Simulation summary

Sr2Pd3In6 [#189] by r2SCAN → plasma energy ħω_p 4.53 eV, Fermi-surface rms average of v_F 7.13 ×10⁵ m/s, product of resistivity and mean free path 17.8 ×10⁻¹⁶ Ω m², lowest Drude plasma frequency 4.30 eV, maximum plasma energy ħω_p 4.96 eV, ρλ product along the best axis 14.5 ×10⁻¹⁶ Ω m²
CuPdSe4 [P2/c] by r2SCAN → plasma energy ħω_p 2.71 eV, Fermi-surface rms average of v_F 2.90 ×10⁵ m/s, product of resistivity and mean free path 21.3 ×10⁻¹⁶ Ω m², lowest Drude plasma frequency 2.55 eV, maximum plasma energy ħω_p 2.99 eV, ρλ product along the best axis 18.6 ×10⁻¹⁶ Ω m²